Computed values

| formula | symmetry | case | functional | result |
|---|---|---|---|---|
| K3HoSi2O7 | P63/mcm | at 300 K | DFT-r2SCAN | frequency at which the normalised accumulated lattice thermal conductivity for 100 nm crystallites reaches 50% 52 cm⁻¹; frequency at which the normalised accumulated lattice thermal conductivity for 100 nm crystallites reaches 90% 291 cm⁻¹ |
| MgCdSe2 | R3m | - | DFT-r2SCAN | CBM shift per unit temperature at 300 K excluding lattice expansion -0.24 meV/K; conduction band edge shift due to zero-point motion in a fixed cell -32 meV; fixed-lattice ΔE_CBM(300 K) -91 meV |
| Cs₂V₅O₁₃ | I4mm | - | r2SCAN+U and HSE06 | frequency of the most intense IR-active phonon 791 cm⁻¹; infrared intensity IIR of the strongest IR-active phonon 12649 km/mol; total infrared intensity 18790 km/mol; highest longitudinal-optic (LO) polar mode frequency 1067 cm⁻¹ |
| In₂VTe₄ | P3̄m1 | temperature: 600 K | r2SCAN+rVV10 | intragranular κ_lat along the a axis (grain size 100 nm) 2.5 W/mK; b-axis κph within one 100 nm crystallite 2.5 W/mK; lattice contribution to the thermal conductivity along c within one grain of size 100 nm 0.36 W/mK |